| Compound | Symmetry | Theory | Calculated bandgap energy [eV] | lab value |
|---|---|---|---|---|
| NbMo | I4_1/amd | rev-vdW-DF2 | 0.00 | - |
| Mg3P2 | Pn-3m | GW (G₀W₀@PBE) | 1.70 | Mg3P2 (Ia-3): band gap 1.6 eV (approximate value) |